Computed values

At the ωB97M-V/SMD//B3LYP-D4 level, breaking of the Sn–O bond in the SnO2 model compound Sn(OH)3-OSn(OH)3 by the HO2⁻ ion (its O–O bond remaining unbroken) under aqueous conditions (3 further explicit waters, etchant at 1 mol/L, a path on which the metal first binds the new group) (remark: this method missed its lab check; rough, as its top isn't a saddle; the metal has fewer neighbors than in many solids, so may react far more easily than its film; the metal may hold too few waters; ωB97M-V's barriers on metals are below measured ones; forms with a further bridge, which can be much lower, were left out) shows a Gibbs energy barrier at 25 °C (largest rise from the reactants or any minimum reached first) of 44.7 kJ/mol and a log10 of the Eyring rate per bond in s⁻¹ (25 °C, 1 mol/L of etchant) of 5.0.
According to PBE0-D3(BJ)/SMD//B3LYP-D4, Ge–Ge oxidation in Ge(OH)F2–GeH3 (Ge cluster model) by CH3CO3H(aq) (3 further explicit waters, etchant at 1 mol/L, a second alternative to the lowest path found, multistep oxidation) (remark: this method missed its lab check; rough, as a constrained structure stands in for a saddle; ωB97M-V's barriers for Ge and SiGe are far above those from measured etch rates) has a Gibbs energy barrier at 25 °C (largest rise from the reactants or any minimum reached first) of 92.7 kJ/mol.
At the ωB97M-V/SMD//B3LYP-D4 level, the aqueous oxidation of the Si-H bond of SiH2(CH3)-H (a cluster model of hydrogen-rich SiC or SiCO) by HO2⁻ (3 further explicit waters, etchant at 1 mol/L, multistep oxidation) (remark: this method missed its lab check) shows a Gibbs energy barrier at 25 °C (largest rise from the reactants or any minimum reached first) of 87.6 kJ/mol, a log10 of the Eyring rate per bond in s⁻¹ (25 °C, 1 mol/L of etchant) of -2.6 and a log10 of the second-order Eyring rate constant per bond in L mol⁻¹ s⁻¹ (25 °C, dilute limit) of -2.6.
According to r2SCAN-D4/SMD//B3LYP-D4, the aqueous cleavage of the Si-N bond of Si(NH2)3-N(SiH3)2 (a cluster model of silicon nitride) by H2O2 (keeping its O-O bond) (3 further explicit waters, etchant at 1 mol/L, an alternative to the lowest path found, associative path) (remark: this method missed its lab check; ωB97M-V's Si-N barriers are far below those from measured etch rates) has a Gibbs energy barrier at 25 °C (largest rise from the reactants or any minimum reached first) of 82.5 kJ/mol.
According to PBE0-D3(BJ)/SMD//B3LYP-D4, Si–N bond cleavage by aqueous H2PO4⁻ in the silicon nitride cluster model Si(NHSiH3)2(NH2)-NH2 (3 further explicit waters, etchant at 1 mol/L, associative path) (remark: this method missed its lab check; ωB97M-V's Si-N barriers are far below those from measured etch rates) has a Gibbs energy barrier at 25 °C (largest rise from the reactants or any minimum reached first) of 31.2 kJ/mol and a log10 of the Eyring rate per bond in s⁻¹ (25 °C, 1 mol/L of etchant) of 7.3.
At the PBE0-D3(BJ)/SMD//B3LYP-D4 level, the reaction in which water, assisted by HF, cleaves the B–F bond of [BF3-F]⁻ in aqueous solution (3 further explicit waters, etchant at 1 mol/L, an alternative to the lowest path found, dissociative path) (remark: this method missed its lab check; rough, as a constrained structure stands in for a saddle) shows a Gibbs energy barrier at 25 °C (largest rise from the reactants or any minimum reached first) of 151.8 kJ/mol.
At the r2SCAN-D4/SMD//B3LYP-D4 level, the aqueous oxidation of the Si-H bond of Si-H at a corner of a ten-atom cage cut from silicon and capped with H, as on a (111) face (a cluster model of silicon) by peracetic acid with HF (3 further explicit waters, etchant at 1 mol/L, its parts already together, one-step oxidation) (remark: this method missed its lab check; another saddle is lower in this method) shows a Gibbs energy barrier at 25 °C (largest rise from the reactants or any minimum reached first) of 84.7 kJ/mol and a log10 of the Eyring rate per bond in s⁻¹ (25 °C, 1 mol/L of preassociated etchant) of -2.0.
According to PBE0-D3(BJ)/SMD//B3LYP-D4, the aqueous cleavage of the Si-Si bond of SiH3-SiH3 (a cluster model of silicon) by water (no further explicit waters, etchant at 1 mol/L, direct path with no adduct) (remark: this method missed its lab check) has a Gibbs energy barrier at 25 °C (largest rise from the reactants or any minimum reached first) of 174.6 kJ/mol and a log10 of the Eyring rate per bond in s⁻¹ (25 °C, in pure water) of -17.8.
At the LC-ωPBE-D3(BJ)/SMD//B3LYP-D4 level, HF-mediated Ge–Si bond scission in the SiGe model cluster Ge(SiH3)(OH)2-SiH3 in water (2 further explicit waters, etchant at 1 mol/L, direct path with no adduct) (remark: this method missed its lab check; ωB97M-V's barriers for Ge and SiGe are far above those from measured etch rates) shows a Gibbs energy barrier at 25 °C (largest rise from the reactants or any minimum reached first) of 174.0 kJ/mol and a log10 of the Eyring rate per bond in s⁻¹ (25 °C, 1 mol/L of etchant) of -17.7.
At the r2SCAN-D4/SMD//B3LYP-D4 level, the aqueous cleavage of the Si-H bond of SiH(GeH3)2-H (a cluster model of SiGe) by F⁻ with NH4⁺ (3 further explicit waters, etchant at 1 mol/L, its parts already together, associative path) (remark: this method missed its lab check) shows a Gibbs energy barrier at 25 °C (largest rise from the reactants or any minimum reached first) of 87.0 kJ/mol and a log10 of the Eyring rate per bond in s⁻¹ (25 °C, 1 mol/L of preassociated etchant) of -2.4.
According to r2SCAN-D4/SMD//B3LYP-D4, aqueous OH⁻ etching of the Si-O bond of Si(OH)3-OH (2 further explicit waters, etchant at 1 mol/L, associative path) (remark: this method missed its lab check) has a Gibbs energy barrier at 25 °C (largest rise from the reactants or any minimum reached first) of 48.0 kJ/mol and a log10 of the Eyring rate per bond in s⁻¹ (25 °C, 1 mol/L of etchant) of 4.4.
According to r2SCAN-D4/SMD//B3LYP-D4, the aqueous oxidation of the Si-H bond of Si(SiH3)(OH)2-H (a cluster model of silicon) by H2SO5 (3 further explicit waters, etchant at 1 mol/L, its parts already together, multistep oxidation) (remark: this method missed its lab check) has a Gibbs energy barrier at 25 °C (largest rise from the reactants or any minimum reached first) of 49.8 kJ/mol and a log10 of the Eyring rate per bond in s⁻¹ (25 °C, 1 mol/L of preassociated etchant) of 4.1.
At the ωB97M-V/C-PCM//B3LYP-D4 level, the reaction in which HF2⁻, accompanied by NH4⁺, splits the Si–N bond of the silicon nitride model fragment SiF3-NHSiH3 in an aqueous medium (3 further explicit waters, etchant at 1 mol/L, its parts already together, an alternative to the lowest path found, associative path) (remark: this method missed its lab check; rough, as a constrained structure stands in for a saddle; the vibrations don't confirm a saddle; ωB97M-V's Si-N barriers are far below those from measured etch rates) shows a Gibbs energy barrier at 25 °C (largest rise from the reactants or any minimum reached first) of 34.4 kJ/mol.
At the r2SCAN-D4/SMD//B3LYP-D4 level, breaking of the Ta–O bond in the Ta2O5 model compound TaO(OH)2-OTaO(OH)2 by ethanoic acid under aqueous conditions (3 further explicit waters, etchant at 1 mol/L, an alternative to the lowest path found, a path on which the metal first binds the new group) (remark: this method missed its lab check; the metal has fewer neighbors than in many solids, so may react far more easily than its film; the metal may hold too few waters; ωB97M-V's barriers on metals are below measured ones; forms with a further bridge, which can be much lower, were left out) shows a Gibbs energy barrier at 25 °C (largest rise from the reactants or any minimum reached first) of 52.3 kJ/mol.
At the r2SCAN-D4/SMD//B3LYP-D4 level, Si-Ge oxidation in Si(GeH3)3-GeH3 (cluster model for SiGe) by peroxyethanoic acid with added HF, aqueous (3 further explicit waters, etchant at 1 mol/L, its parts already together, one-step oxidation) (remark: this method missed its lab check; ωB97M-V's barriers for Ge and SiGe are far above those from measured etch rates) shows a Gibbs energy barrier at 25 °C (largest rise from the reactants or any minimum reached first) of 94.9 kJ/mol and a log10 of the Eyring rate per bond in s⁻¹ (25 °C, 1 mol/L of preassociated etchant) of -3.8.
At the ωB97M-V/SMD//B3LYP-D4 level, the aqueous cleavage of the Si-O bond of Si(OSiH3)(OH)2-OSiH3 (a cluster model of SiO2) by acid hydrolysis with H3O⁺ (1 further explicit water, etchant at 1 mol/L, associative path) (remark: this method missed its lab check; with so few waters the barrier may be far off) shows a Gibbs energy barrier at 25 °C (largest rise from the reactants or any minimum reached first) of 78.8 kJ/mol, a log10 of the Eyring rate per bond in s⁻¹ (25 °C, 1 mol/L of etchant) of -1.0 and a log10 of the second-order Eyring rate constant per bond in L mol⁻¹ s⁻¹ (25 °C, dilute limit) of -1.0.